Relaxed structures from a DFT study of these cases:
- a 2-atom W cluster on α-cristobalite SiO2(101) with 4.9 Si-H per nm²
- a single W adatom on α-cristobalite SiO2(101) with 4.9 Si-H per nm²
- a 3-atom W cluster on α-cristobalite SiO2(101) with 4.9 Si-H per nm²
- a 4-atom W cluster on α-cristobalite SiO2(101) with 4.9 Si-H per nm²
- a 5-atom W cluster on α-cristobalite SiO2(101) with 4.9 Si-H per nm²
- a 6-atom W cluster on α-cristobalite SiO2(101) with 4.9 Si-H per nm²

They can include metastable forms and reference structures, such as a clean host or a free molecule. Learned potentials proposed many of the starting structures, and made any amorphous part.

A slab (H16O56Si32W6), relaxed in rev-vdW-DF2 with the first 40 atoms held:
110
Lattice="12.8567 0 0 -2.0524 12.6918 0 0 0 26.7" pbc="T T F"
H 7.08 2.814 2
H 3.353 5.987 2
H -0.375 9.16 2
H 8.755 12.333 2
H 1.73 0.184 2.474
H 10.859 3.357 2.474
H 7.132 6.53 2.474
H 3.405 9.703 2.474
O 5.86 1.102 3.332
O 2.133 4.275 3.332
O 11.262 7.448 3.332
O 7.535 10.621 3.332
Si 6.589 2.542 3.355
Si 2.862 5.715 3.355
Si -0.866 8.888 3.355
Si 8.264 12.061 3.355
Si 2.254 0.294 3.843
O 9.267 0.518 3.774
Si 11.383 3.467 3.843
O 5.539 3.691 3.774
Si 7.656 6.64 3.843
O 1.812 6.864 3.774
Si 3.929 9.813 3.843
O 10.941 10.037 3.774
O 0 2.816 3.898
O 9.129 5.989 3.898
O 5.402 9.162 3.898
O 1.675 12.335 3.898
Si 5.232 0.017 4.345
O 2.383 1.84 4.29
Si 1.505 3.19 4.345
O 11.512 5.013 4.29
Si 10.634 6.363 4.345
O 7.785 8.186 4.29
Si 6.907 9.536 4.345
O 4.058 11.359 4.29
O 7.806 2.578 4.414
O 4.078 5.75 4.414
O 0.351 8.923 4.414
O 9.48 12.096 4.414
Si 9.104 1.715 4.868
O 10.419 2.668 4.893
Si 5.371 4.886 4.866
O 6.686 5.84 4.895
Si 1.649 8.062 4.866
O 2.961 9.02 4.889
Si 10.779 11.234 4.866
O -0.767 12.195 4.891
O 5.285 0.658 5.838
O 1.521 3.826 5.842
O 10.705 7.053 5.819
O 6.972 10.155 5.847
O 8.89 1.131 6.378
O 5.118 4.292 6.369
O 1.44 7.466 6.361
O 10.558 10.645 6.362
O 9.397 5.281 7.186
Si 4.686 0.392 7.319
Si 10.104 6.74 7.293
Si 6.379 9.933 7.339
O 1.823 11.678 7.319
Si 1.005 3.599 7.362
O 5.544 8.536 7.367
O 0.294 2.139 7.463
O 3.687 1.621 7.691
O 9.018 7.876 7.714
O 5.416 11.195 7.678
O 7.296 3.84 7.816
Si 5.822 4.497 7.819
O -0.056 4.752 7.775
Si 9.526 1.335 7.859
Si 2.038 7.657 7.865
O -0.219 10.101 7.943
Si -1.69 10.785 7.866
O 10.982 0.633 7.962
O 3.497 6.951 7.979
O 5.932 6.054 8.241
O 9.699 2.892 8.276
Si 8.801 4.263 8.324
O 2.232 9.227 8.254
O -1.522 12.342 8.313
O 5.867 0.395 8.431
O 2.28 3.727 8.379
O 11.266 6.774 8.431
Si 5.007 7.394 8.403
Si 1.287 10.552 8.376
Si 12.502 1.011 8.45
O 7.555 9.92 8.462
Si 3.488 2.745 8.852
Si -0.263 5.94 8.884
O 1.023 6.941 8.908
Si 8.87 9.036 8.862
O 10.175 10.012 8.89
Si 5.142 12.263 8.888
O 8.497 0.634 8.965
O 4.911 3.661 8.963
H 8.884 4.917 9.635
H 12.512 1.487 9.848
H 5.085 7.879 9.796
H 1.341 11.079 9.755
H 3.241 2.17 10.179
H -0.454 5.388 10.237
H 8.691 8.453 10.204
H 5.016 11.578 10.182
W 7.896 1.837 10.95
W 6.019 3.35 10.944
W 6.58 5.263 12.5
W 8.071 3.418 12.917
W 6.698 1.479 12.991
W 5.266 3.467 13.247
